At the r2SCAN+rVV10//rev-vdW-DF2 level, NO adsorbed on Ir(100) (A = 1.19 nm²) shows an average chemisorption or physisorption energy per adsorbate at 11.8 per nm², negative if bound of -2.47 eV and an average chemisorption or physisorption energy per adsorbate at 13.4 per nm², negative if bound of -2.37 eV. According to rev-vdW-DF2, the (110) facet of RuAl, Al/Ru-terminated, with adsorbed CH3 (A = 1.01 nm²) (remark: not checked against measurements) has an average chemisorption or physisorption energy per adsorbate at 10.9 per nm², negative if bound of -1.63 eV and an average chemisorption or physisorption energy per adsorbate at 11.8 per nm², negative if bound of -1.46 eV. At the RPBE//rev-vdW-DF2 level, an adlayer of CO on Si/Ti-terminated Ti5Si3(0001) (1.44 nm² cell) (remark: not checked against measurements; the surface itself rearranges; at best metastable in rev-vdW-DF2) shows an average chemisorption or physisorption energy per adsorbate at 15.3 per nm², negative if bound of -0.21 eV. At the r2SCAN+rVV10//rev-vdW-DF2 level, a C6H8 (1,3-cyclohexadiene) adlayer on Rh(100) (1.16 nm² cell, chd: 1,3-cyclohexadiene) (remark: not checked against measurements; lies above a mixture of thinner and denser layers in rev-vdW-DF2) shows an average chemisorption or physisorption energy per adsorbate at 2.6 per nm², negative if bound of -2.52 eV.